Relaxed structures from a DFT study of Rh on Si's site at the Frank partial of vacancy type in Si (Fd-3m)

They can include metastable forms and reference structures, such as a clean host or a free molecule. Learned potentials proposed many of the starting structures, and made any amorphous part.

The defect in the dipole's cell (RhSi615, charge -1), relaxed in r2SCAN:
616
Lattice="21.269 -20.057 -2.2998 19.0102 20.057 1.6686 0 0 15.3992" pbc="T T T"
Si 34.037 -6.047 -0.575
Si 34.049 -3.655 -0.593
Si 29.625 -3.165 -0.559
Si 36.284 -2.788 -0.605
Si 31.854 -7.04 -0.549
Si 22.993 -13.38 -0.358
Si 23.026 -11.028 -0.366
Si 29.711 -10.589 -0.446
Si 25.255 -10.153 -0.394
Si 25.291 -7.793 -0.396
Si 20.737 -7.293 -0.36
Si 27.482 -6.787 -0.429
Si 20.736 -4.986 -0.36
Si 27.523 -4.412 -0.413
Si 16.354 -4.166 -0.354
Si 22.934 -4.205 -0.367
Si 18.631 -1.134 -0.4
Si 18.437 -17.278 -0.324
Si 20.71 -16.523 -0.337
Si 20.737 -14.172 -0.336
Si 16.178 -13.327 -0.295
Si 16.196 -10.964 -0.291
Si 18.478 -10.341 -0.328
Si 18.499 -8.022 -0.339
Si 14.024 -6.881 -0.295
Si 14.046 -4.546 -0.334
Si 22.776 -1.923 -0.318
Si 24.883 -1.101 -0.274
Si 11.759 -9.721 -0.194
Si 11.734 -7.331 -0.164
Si 24.899 1.167 -0.188
Si 7.361 -6.057 -0.083
Si 7.396 -3.638 -0.041
Si 9.666 -2.889 -0.048
Si 2.82 -0.378 0.049
Si 0.572 0.394 0.03
Si 27.185 1.336 0.001
Si 7.319 0.44 0.134
Si 9.557 -0.348 0.244
Si 30.755 0.342 1.129
Si 32.986 -0.434 1.24
Si 32.921 -2.872 1.335
Si 13.196 -1.367 1.264
Si 39.718 -0.378 1.326
Si 37.477 0.395 1.315
Si 30.726 -6.331 1.395
Si 30.75 -3.911 1.362
Si 15.475 -1.139 1.412
Si 30.611 2.892 1.383
Si 32.879 3.645 1.38
Si 32.914 6.066 1.415
Si 26.367 -13.253 1.539
Si 26.394 -10.877 1.526
Si 28.575 -9.878 1.488
Si 28.613 -7.489 1.484
Si 24.123 -7.132 1.535
Si 24.127 -4.804 1.547
Si 26.315 -3.85 1.525
Si 19.618 -1.918 1.547
Si 15.464 1.127 1.497
Si 28.55 7.35 1.492
Si 28.52 9.737 1.522
Si 21.859 -17.286 1.587
Si 24.118 -16.487 1.575
Si 17.312 -14.128 1.623
Si 24.138 -14.124 1.564
Si 19.59 -13.424 1.595
Si 19.62 -11.085 1.593
Si 21.874 -10.314 1.565
Si 15.106 -10.099 1.642
Si 21.897 -7.981 1.56
Si 15.108 -7.754 1.626
Si 17.397 -7.243 1.589
Si 17.423 -4.944 1.575
Si 19.64 -4.224 1.567
Si 12.974 -3.654 1.589
Si 21.759 -1.146 1.6
Si 21.732 1.155 1.644
Si 17.577 1.947 1.554
Si 23.944 4.19 1.638
Si 26.25 4.558 1.609
Si 26.263 6.895 1.598
Si 21.782 8.043 1.638
Si 21.797 10.361 1.643
Si 24.078 10.985 1.609
Si 24.094 13.345 1.624
Si 12.833 -10.653 1.715
Si 26.086 -1.558 1.662
Si 23.877 1.918 1.719
Si 17.356 4.223 1.666
Si 12.776 4.419 1.734
Si 19.55 5.004 1.652
Si 19.545 7.312 1.664
Si 14.991 7.806 1.711
Si 15.021 10.166 1.717
Si 17.249 11.044 1.686
Si 17.279 13.397 1.688
Si 19.534 14.19 1.665
Si 19.564 16.54 1.676
Si 21.838 17.295 1.665
Si 8.416 -7 1.826
Si 10.662 -6.373 1.787
Si 10.669 -3.952 1.834
Si 12.801 6.798 1.752
Si 10.561 10.609 1.771
Si 3.978 -3.548 1.914
Si 6.251 -2.803 1.903
Si 3.994 2.803 1.949
Si 10.695 3.146 1.932
Si 6.23 3.663 1.938
Si 6.239 6.059 1.911
Si 8.417 7.061 1.878
Si 6.199 -0.389 2.033
Si 27.696 0.144 2.026
Si 3.96 0.408 1.987
Si 10.585 0.678 2.226
Si 29.712 -0.673 2.991
Si 12.636 -0.113 3.135
Si 36.285 -2.789 3.246
Si 36.322 -0.394 3.222
Si 34.086 0.4 3.187
Si 31.865 -7.059 3.314
Si 34.04 -6.049 3.276
Si 34.052 -3.653 3.261
Si 29.591 -3.14 3.263
Si 34.022 2.814 3.292
Si 36.293 3.565 3.276
Si 29.614 3.965 3.344
Si 29.714 -10.596 3.406
Si 27.477 -6.789 3.417
Si 27.507 -4.41 3.43
Si 16.458 -1.902 3.365
Si 14.267 1.584 3.432
Si 29.618 6.386 3.393
Si 31.862 7.014 3.356
Si 18.429 -17.28 3.528
Si 20.705 -16.525 3.514
Si 20.734 -14.175 3.516
Si 22.991 -13.383 3.493
Si 23.024 -11.031 3.486
Si 18.475 -10.344 3.523
Si 25.253 -10.156 3.456
Si 18.495 -8.025 3.512
Si 25.287 -7.796 3.453
Si 20.734 -7.297 3.489
Si 20.73 -4.99 3.49
Si 14.039 -4.551 3.517
Si 16.344 -4.171 3.499
Si 22.929 -4.211 3.478
Si 22.758 -1.93 3.531
Si 18.598 -1.135 3.46
Si 18.543 1.165 3.5
Si 20.679 1.939 3.545
Si 25.169 7.78 3.52
Si 25.17 10.122 3.522
Si 27.446 10.669 3.464
Si 16.175 -13.329 3.556
Si 16.193 -10.966 3.56
Si 14.018 -6.886 3.557
Si 24.865 -1.107 3.573
Si 27.306 3.681 3.551
Si 13.976 3.864 3.633
Si 20.645 4.245 3.569
Si 16.161 4.814 3.603
Si 22.86 4.97 3.556
Si 16.159 7.143 3.626
Si 22.881 7.267 3.559
Si 18.384 7.994 3.597
Si 18.4 10.328 3.604
Si 13.881 10.886 3.65
Si 20.653 11.102 3.575
Si 13.908 13.263 3.645
Si 20.68 13.441 3.584
Si 16.135 14.137 3.619
Si 22.958 14.146 3.557
Si 16.158 16.5 3.618
Si 18.416 17.302 3.607
Si 11.757 -9.723 3.659
Si 11.73 -7.334 3.688
Si 24.836 1.159 3.683
Si 11.665 7.496 3.69
Si 11.699 9.888 3.69
Si 7.362 -6.057 3.769
Si 7.397 -3.638 3.81
Si 9.668 -2.889 3.803
Si 9.559 6.326 3.801
Si 2.824 -0.379 3.905
Si 0.577 0.394 3.89
Si 27.11 1.393 3.883
Si 7.367 2.877 3.865
Si 9.549 3.894 3.85
Si 7.321 0.439 3.981
Si 9.558 -0.349 4.091
Si 30.716 0.357 4.983
Si 13.195 -1.366 5.121
Si 32.954 -0.427 5.083
Si 30.719 -6.313 5.234
Si 30.73 -3.882 5.197
Si 32.909 -2.865 5.18
Si 39.695 -0.378 5.174
Si 37.442 0.392 5.165
Si 30.601 2.9 5.237
Si 32.873 3.645 5.233
Si 28.576 -9.877 5.335
Si 28.615 -7.488 5.327
Si 15.474 -1.14 5.277
Si 32.911 6.065 5.267
Si 28.547 7.344 5.343
Si 21.859 -17.286 5.435
Si 24.118 -16.487 5.424
Si 24.139 -14.124 5.414
Si 19.583 -13.428 5.446
Si 26.367 -13.253 5.389
Si 19.615 -11.089 5.444
Si 26.395 -10.876 5.376
Si 21.87 -10.317 5.415
Si 21.893 -7.984 5.411
Si 17.393 -7.247 5.44
Si 24.119 -7.135 5.385
Si 17.419 -4.948 5.426
Si 24.119 -4.808 5.395
Si 19.636 -4.227 5.417
Si 26.306 -3.856 5.375
Si 12.973 -3.655 5.441
Si 19.607 -1.921 5.395
Si 21.745 -1.145 5.449
Si 15.463 1.126 5.374
Si 17.576 1.946 5.449
Si 26.25 6.924 5.441
Si 28.519 9.732 5.372
Si 17.303 -14.134 5.476
Si 15.1 -10.106 5.493
Si 15.104 -7.76 5.477
Si 26.05 -1.568 5.51
Si 21.66 1.155 5.486
Si 17.355 4.223 5.516
Si 23.926 4.201 5.481
Si 26.228 4.598 5.454
Si 19.549 5.005 5.499
Si 19.545 7.312 5.516
Si 21.781 8.044 5.49
Si 21.797 10.362 5.493
Si 17.248 11.043 5.537
Si 24.078 10.987 5.455
Si 24.094 13.347 5.472
Si 17.278 13.396 5.541
Si 19.534 14.189 5.517
Si 19.563 16.539 5.529
Si 21.838 17.294 5.517
Si 12.827 -10.661 5.567
Si 10.661 -6.376 5.639
Si 23.784 1.933 5.55
Si 12.775 4.42 5.585
Si 12.799 6.801 5.604
Si 14.991 7.805 5.561
Si 15.02 10.166 5.569
Si 10.567 10.597 5.628
Si 8.417 -7.007 5.678
Si 10.669 -3.954 5.686
Si 8.419 7.057 5.729
Si 3.98 -3.55 5.764
Si 6.252 -2.803 5.753
Si 3.967 0.409 5.838
Si 3.996 2.803 5.799
Si 10.694 3.147 5.783
Si 6.231 3.663 5.788
Si 6.239 6.058 5.761
Si 6.205 -0.388 5.883
Si 27.66 0.127 5.851
Si 10.576 0.679 6.074
Si 29.666 -0.661 6.85
Si 12.62 -0.117 6.987
Si 34.029 -6.039 7.128
Si 34.03 -3.645 7.117
Si 29.581 -3.125 7.11
Si 36.268 -2.787 7.099
Si 36.284 -0.393 7.079
Si 34.03 0.394 7.056
Si 34.006 2.807 7.149
Si 36.281 3.559 7.127
Si 31.843 -7.023 7.174
Si 16.474 -1.9 7.224
Si 29.593 3.954 7.203
Si 29.608 6.374 7.248
Si 31.852 7.005 7.208
Si 22.992 -13.382 7.342
Si 23.024 -11.029 7.336
Si 29.711 -10.587 7.258
Si 25.253 -10.154 7.306
Si 25.288 -7.795 7.302
Si 20.73 -7.301 7.34
Si 27.48 -6.794 7.261
Si 20.728 -4.994 7.34
Si 27.513 -4.418 7.27
Si 22.925 -4.214 7.328
Si 18.619 -1.134 7.325
Si 14.242 1.584 7.289
Si 27.445 10.658 7.318
Si 18.429 -17.279 7.375
Si 20.704 -16.524 7.362
Si 20.735 -14.174 7.365
Si 16.16 -13.34 7.409
Si 16.185 -10.977 7.411
Si 18.468 -10.35 7.374
Si 18.491 -8.03 7.363
Si 14.017 -6.889 7.408
Si 14.042 -4.552 7.369
Si 16.349 -4.17 7.353
Si 22.737 -1.936 7.38
Si 24.834 -1.103 7.417
Si 18.593 1.167 7.385
Si 27.275 3.726 7.379
Si 20.637 4.242 7.419
Si 22.842 4.969 7.404
Si 22.879 7.266 7.412
Si 25.162 7.793 7.371
Si 18.384 7.995 7.449
Si 25.165 10.13 7.372
Si 20.655 11.101 7.426
Si 20.682 13.439 7.435
Si 22.96 14.143 7.408
Si 11.752 -9.733 7.511
Si 11.729 -7.34 7.539
Si 24.719 1.167 7.504
Si 20.743 1.938 7.454
Si 13.977 3.867 7.484
Si 16.165 4.817 7.456
Si 16.159 7.145 7.477
Si 11.665 7.497 7.546
Si 18.401 10.328 7.455
Si 13.879 10.888 7.502
Si 13.904 13.266 7.501
Si 16.132 14.139 7.471
Si 16.152 16.503 7.473
Si 18.411 17.301 7.459
Si 7.361 -6.058 7.618
Si 26.967 1.456 7.607
Si 11.698 9.89 7.551
Si 7.397 -3.638 7.66
Si 9.667 -2.889 7.653
Si 2.823 -0.379 7.749
Si 0.574 0.393 7.731
Si 7.367 2.877 7.716
Si 9.549 3.895 7.702
Si 9.559 6.327 7.654
Si 7.321 0.44 7.834
Si 9.557 -0.349 7.943
Si 30.599 0.348 8.901
Si 32.887 -2.861 9.044
Si 13.19 -1.368 8.969
Si 32.882 -0.431 8.961
Si 39.7 -0.378 9.014
Si 37.45 0.393 9
Si 30.697 -6.269 9.104
Si 30.681 -3.814 9.091
Si 15.469 -1.139 9.123
Si 30.568 2.857 9.089
Si 32.845 3.626 9.086
Si 32.892 6.042 9.119
Si 26.367 -13.25 9.239
Si 26.395 -10.872 9.226
Si 28.574 -9.867 9.188
Si 28.608 -7.474 9.185
Si 24.124 -7.128 9.234
Si 24.133 -4.799 9.24
Si 26.324 -3.861 9.213
Si 15.452 1.127 9.219
Si 28.54 7.316 9.207
Si 28.519 9.714 9.228
Si 21.858 -17.286 9.283
Si 24.118 -16.487 9.273
Si 17.308 -14.131 9.322
Si 24.139 -14.123 9.264
Si 19.586 -13.424 9.294
Si 19.619 -11.085 9.292
Si 21.873 -10.312 9.265
Si 15.079 -10.13 9.343
Si 21.899 -7.978 9.259
Si 15.094 -7.776 9.327
Si 17.388 -7.253 9.291
Si 17.424 -4.951 9.278
Si 19.646 -4.222 9.271
Si 12.971 -3.657 9.291
Si 19.638 -1.914 9.261
Si 26.117 -1.568 9.289
Si 21.783 -1.133 9.32
Si 17.563 1.948 9.295
Si 23.914 4.183 9.314
Si 26.199 4.622 9.296
Si 26.24 6.939 9.291
Si 21.782 8.042 9.344
Si 21.797 10.36 9.345
Si 24.078 10.983 9.312
Si 24.094 13.344 9.325
Si 12.799 -10.706 9.415
Si 21.799 1.168 9.394
Si 17.36 4.225 9.37
Si 12.776 4.419 9.435
Si 19.557 5.005 9.357
Si 19.546 7.312 9.368
Si 14.992 7.806 9.412
Si 15.022 10.166 9.419
Si 17.25 11.043 9.386
Si 17.279 13.396 9.389
Si 19.535 14.188 9.366
Si 19.565 16.539 9.377
Si 21.839 17.293 9.365
Si 8.416 -7.006 9.526
Si 10.66 -6.376 9.488
Si 10.667 -3.955 9.535
Si 23.969 1.912 9.532
Si 12.802 6.798 9.455
Si 10.556 10.62 9.482
Si 3.979 -3.55 9.614
Si 6.251 -2.803 9.602
Si 27.55 0.285 9.561
Si 3.995 2.803 9.648
Si 10.695 3.146 9.633
Si 6.23 3.664 9.637
Si 6.239 6.059 9.612
Si 8.417 7.063 9.58
Si 6.2 -0.389 9.732
Si 3.962 0.409 9.685
Si 10.576 0.679 9.925
Si 12.62 -0.118 10.837
Si 36.276 -2.788 10.941
Si 29.497 -0.45 10.901
Si 36.304 -0.395 10.908
Si 34.066 0.398 10.878
Si 31.852 -7.04 11.005
Si 34.033 -6.045 10.972
Si 34.042 -3.651 10.958
Si 29.507 -3.017 11.011
Si 34.011 2.809 10.992
Si 36.283 3.562 10.974
Si 29.712 -10.589 11.105
Si 27.473 -6.774 11.118
Si 27.495 -4.393 11.143
Si 16.467 -1.902 11.068
Si 14.242 1.583 11.14
Si 29.455 3.736 11.067
Si 29.535 6.253 11.109
Si 31.793 6.938 11.058
Si 18.431 -17.279 11.222
Si 20.706 -16.524 11.211
Si 20.736 -14.173 11.213
Si 22.993 -13.381 11.191
Si 23.025 -11.028 11.185
Si 18.481 -10.331 11.221
Si 25.254 -10.151 11.155
Si 18.512 -8.007 11.21
Si 25.287 -7.79 11.154
Si 20.757 -7.264 11.188
Si 20.777 -4.946 11.187
Si 14.041 -4.554 11.216
Si 16.347 -4.172 11.199
Si 22.987 -4.137 11.178
Si 22.907 -1.831 11.22
Si 18.609 -1.136 11.168
Si 18.579 1.164 11.22
Si 27.066 3.564 11.212
Si 25.166 7.779 11.237
Si 25.168 10.121 11.23
Si 27.444 10.661 11.164
Si 16.17 -13.329 11.253
Si 16.197 -10.964 11.258
Si 14.017 -6.89 11.255
Si 25.049 -0.968 11.272
Si 25.389 1.332 11.344
Si 20.727 1.934 11.279
Si 13.977 3.866 11.335
Si 20.657 4.241 11.274
Si 16.164 4.818 11.306
Si 22.872 4.962 11.26
Si 16.159 7.146 11.328
Si 22.881 7.26 11.264
Si 18.385 7.996 11.299
Si 18.401 10.328 11.305
Si 13.879 10.889 11.348
Si 20.655 11.101 11.277
Si 13.904 13.266 11.344
Si 20.682 13.439 11.285
Si 16.133 14.138 11.317
Si 22.96 14.143 11.259
Si 16.153 16.502 11.316
Si 18.412 17.302 11.304
Si 11.751 -9.735 11.355
Si 11.728 -7.342 11.385
Si 11.664 7.497 11.391
Si 11.699 9.889 11.392
Si 7.361 -6.058 11.467
Si 7.396 -3.638 11.509
Si 9.666 -2.889 11.502
Rh 27.755 1.371 11.536
Si 9.558 6.327 11.502
Si 2.821 -0.378 11.598
Si 0.572 0.394 11.578
Si 7.367 2.877 11.565
Si 9.548 3.895 11.551
Si 7.317 0.44 11.682
Si 9.553 -0.349 11.791
Si 13.19 -1.371 12.817
Si 33.035 -0.436 12.82
Si 30.813 0.352 12.772
Si 37.451 0.393 12.846
Si 30.713 -6.295 12.925
Si 30.718 -3.857 12.882
Si 32.918 -2.864 12.884
Si 39.7 -0.377 12.863
Si 32.858 3.631 12.934
Si 28.575 -9.868 13.035
Si 28.612 -7.476 13.028
Si 15.468 -1.14 12.971
Si 30.583 2.851 12.972
Si 32.904 6.049 12.965
Si 28.538 7.321 13.04
Si 21.859 -17.285 13.133
Si 24.118 -16.487 13.123
Si 24.139 -14.123 13.113
Si 19.588 -13.424 13.142
Si 26.367 -13.251 13.088
Si 19.619 -11.085 13.141
Si 26.395 -10.873 13.075
Si 21.872 -10.313 13.113
Si 21.897 -7.981 13.11
Si 17.403 -7.237 13.137
Si 24.119 -7.134 13.085
Si 17.435 -4.938 13.122
Si 24.125 -4.808 13.102
Si 19.657 -4.215 13.112
Si 26.301 -3.864 13.093
Si 12.971 -3.658 13.139
Si 19.659 -1.909 13.084
Si 21.811 -1.138 13.131
Si 15.454 1.125 13.068
Si 17.565 1.947 13.137
Si 28.516 9.717 13.068
Si 17.31 -14.129 13.169
Si 15.107 -10.098 13.19
Si 15.112 -7.752 13.174
Si 26.129 -1.577 13.242
Si 21.859 1.162 13.153
Si 24.045 1.908 13.182
Si 17.363 4.225 13.217
Si 23.921 4.185 13.201
Si 26.208 4.566 13.175
Si 19.561 5.005 13.203
Si 26.25 6.898 13.153
Si 19.546 7.312 13.218
Si 21.784 8.04 13.194
Si 21.798 10.359 13.196
Si 17.249 11.045 13.235
Si 24.079 10.982 13.164
Si 24.095 13.343 13.175
Si 17.278 13.397 13.238
Si 19.534 14.19 13.214
Si 19.563 16.54 13.225
Si 21.838 17.295 13.214
Si 12.834 -10.657 13.263
Si 10.66 -6.377 13.335
Si 12.774 4.421 13.284
Si 12.8 6.8 13.302
Si 14.99 7.808 13.26
Si 15.02 10.168 13.267
Si 10.561 10.609 13.322
Si 8.416 -7.006 13.374
Si 10.667 -3.956 13.384
Si 8.417 7.061 13.428
Si 3.978 -3.549 13.463
Si 6.251 -2.803 13.451
Si 3.962 0.409 13.535
Si 3.994 2.803 13.498
Si 10.693 3.146 13.482
Si 6.23 3.664 13.487
Si 6.239 6.059 13.461
Si 6.201 -0.388 13.582
Si 27.792 0.057 13.55
Si 10.572 0.679 13.772
Si 29.737 -0.734 14.599
Si 12.616 -0.119 14.682
Si 36.35 -0.395 14.783
Si 34.126 0.396 14.756
Si 34.025 2.809 14.839
Si 36.293 3.564 14.825
Si 16.483 -1.896 14.908
Si 29.608 3.969 14.901
Si 29.615 6.383 14.948
Si 31.859 7.01 14.904
Si 18.626 1.167 15.038
Si 14.235 1.583 14.982
Si 27.445 10.66 15.01
Si 20.787 1.934 15.073
Si 27.306 3.641 15.085
Si 20.647 4.237 15.126
Si 22.852 4.958 15.122
Si 22.886 7.257 15.112
Si 25.172 7.771 15.083
Si 18.382 7.997 15.147
Si 25.17 10.115 15.078
Si 20.654 11.103 15.125
Si 20.681 13.441 15.133
Si 22.959 14.145 15.108
Si 13.977 3.867 15.181
Si 16.164 4.819 15.152
Si 16.157 7.147 15.175
Si 11.664 7.497 15.241
Si 11.698 9.888 15.239
Si 18.4 10.33 15.154
Si 13.879 10.888 15.199
Si 13.905 13.265 15.193
Si 16.133 14.139 15.167
Si 16.154 16.502 15.165
Si 18.412 17.302 15.153
Si 7.366 2.877 15.415
Si 9.548 3.894 15.401
Si 9.558 6.327 15.351
